DFT results

Compound & Case & Functional & Remark & Result \\
\hline
*CHCHC → *CHC + *CH on the Si-terminated (112) facet of tetragonal-phase WSi$_2$ & - & harmonic transition-state theory on r2SCAN+rVV10//rev-vdW-DF2 & the same calculation in rev-vdW-DF2 missed its lab check on barriers; a much lower path may exist & log10 of the forward rate constant in s⁻¹ (200 °C) -11.9; log10 of the forward rate constant in s⁻¹ (300 °C) -7.5; log10 of the forward rate constant in s⁻¹ (400 °C) -4.5 \\
a-Al$_2$O$_3$ (7.2 OH/nm²) & reaction O-[C4H12NSi]* + MoCp2H2 → O-MoH(C5H5)2* + [C4H12NSi]H (MoCp2H2 = bis(cyclopentadienyl)dihydridomolybdenum) at a full inhibitor layer of bis(dimethylamino)dimethylsilane (bound by SiMe2(NMe2)2 + H* → SiC4H12N* + C2H7N; 1.8 per nm²), less one molecule per cell,, 1.11 nm² cell & optB88-vdW//r2SCAN+rVV10 & not checked against measurements; one patch of a glass that a learned potential made; the slab has a lower form & reaction energy (from the separated reactants to the adsorbed products) 1.14 eV; reaction energy (from the separated reactants to the separated products) 1.66 eV \\
the gas-phase ion-pair formation e⁻ + FeI(CO)3 → FeI(CO)2⁻ + CO⁺ + e⁻ & - & B2GP-PLYP-D3(BJ)//ωB97X-D3(BJ) & not checked against measurements; the double hybrid and the other functionals disagree; a ground state's spin is unsure & thermochemical threshold energy at 0 K 13.55 eV \\
gaseous C7H8NO (SMILES COc1ccc([NH])cc1) & - & ωB97M-V//ωB97X-D3(BJ) & not checked against measurements & adiabatic electron affinity 1.33 eV \\
O2 adsorbed on bare RuAl(110) & coverage 1.00 per nm², intact & r2SCAN+rVV10 & this method missed its lab check; at best metastable, as a reacted form is lower in r2SCAN+rVV10 & adsorption energy (negative if bound) -2.13 eV \\
surface reaction SiCl2CH2CHCH2_ads → SiClCH2CHCH2_ads + Cl_ads on NiSi(111), Ni/Si termination & - & harmonic transition-state theory on rev-vdW-DF2 & this method missed its lab check on barriers; the surface itself rearranges & log10 of the backward rate constant in s⁻¹ (300 °C, per site at unit coverages) 6.9 \\
IrI3/IrAl(110) with mixed Al/Ir termination & - & rev-vdW-DF2 & this method missed its lab check; some starts fell apart, so it may be short-lived & adsorption energy (negative if bound) -5.90 eV; formation energy (against Ir(s), HI(g) and H2(g)) -3.92 eV \\
bare TiO$_2$-terminated tetragonal SrTiO$_3$(001) & etch step *Ti + *OH + HCl(g) → *Ti-Cl + H2O(g) (HCl turning OH into H2O, with its Cl going to Ti; once the site has reacted with 1 HCl), 1.21 nm² cell & RPBE//r2SCAN+rVV10 & not checked against measurements; a better way to the gas may need less & desorption energy of the gaseous product 0.41 eV \\